Calculated properties

compound; space group; functional; result
chalcopyrite magnesium germanium phosphide; -; r2SCAN; "elastic stiffness coefficient c44 51.34 GPa; Voigt-Reuss-Hill Poisson ratio ν_VRH 0.288; polycrystalline longitudinal elastic wave velocity vl 6.328 km/s; vt (polycrystal) 3.451 km/s; Debye temperature derived from elastic moduli 409.1 K"
GeScBiTe₄; I4̄m2, no. 119; PET-OMAD-S (machine-learned potential); formation energy per atom -0.4 eV atom⁻¹